Calculated properties

optB86b-vdW on r2SCAN geometries predicts that Li at the Ni position in cubic AlNi in #221 (element-rich limits at μi = μi(pure element) or where a vacancy formation energy reaches zero, other compounds neglected) (remark: not checked against measurements) has a heat of solution of bulk lithium at the Ni-rich limit of 0.93 eV and a heat of solution of bulk lithium at the Al-rich limit of -0.14 eV. scalar-relativistic r2SCAN predicts that an isolated He⁰–Zr⁰ atom pair (spin treatment: unrestricted, state: lowest found) has a number of spin-up minus spin-down electrons with the atoms 0.7 Å apart of 2, a number of spin-up minus spin-down electrons with the atoms 0.8 Å apart of 2, a number of spin-up minus spin-down electrons with the atoms 0.9 Å apart of 2, a number of spin-up minus spin-down electrons with the atoms 1 Å apart of 2, a number of spin-up minus spin-down electrons with the atoms 1.1 Å apart of 4 and a number of spin-up minus spin-down electrons with the atoms 1.2 Å apart of 4. DD-RSH-CAM predicts that an interstitial Si atom in cubic ordered InAs0.25P0.75 in #215 (ordered alloy) (remark: the guest may have taken a host atom's site; this charge state isn't settled) has a closest silicon–phosphorus distance, charge state +4 of 2.27 Å. transition-state theory on r2SCAN+rVV10 predicts that the reaction Si-CH3 + H2 → Si-H + CH4 of one molecule with one Si-CH3 bond in organosilicate glass (SiCOH) with CH3/Si = 1/3 (Si30C10O55H30 model) (a single typical 1.83 Å bond between the attacked Si (bound to 3 O, 1 C) and the leaving C (bound to 3 H, 1 Si, angles to the bond 109°, 111°, 113°)) (remark: not checked against measurements; the glass is a bond-switching model; other bonds change too; no tunnelling or back reaction) has a log₁₀ A (pre-exponential factor A in s⁻¹, with zero-point correction, 900 °C) of 10.5.